Calculated properties

orthorhombic CuUO3Cl [Imma, no. 74] by r2SCAN+rVV10 -> density ρ 6.00 g/cm3, ΔE vs. competing phases 102 meV atom⁻¹, cohesive energy Ec 5.63 eV/atom
cubic ScHf3Pt4Sn4 [P-43m, no. 215] by r²SCAN -> density ρ 11.86 g/cm3, ΔE vs. competing phases 2 meV atom⁻¹, cohesive energy Ec 6.00 eV/atom, density of states at the Fermi energy 0.43 per eV per atom